Computed values

m-HfO2, tantalum interstitial, net spin 1 μB at charge +2 and 0 μB at charge +1 by HSE (remark: such barriers missed their lab check, and real ones can be far lower) → classical electron-capture energy barrier from the crossing of the configuration-coordinate curves, initial charge +2 0.30 eV, Marcus barrier height for electron trapping at the defect with charge +2 0.23 eV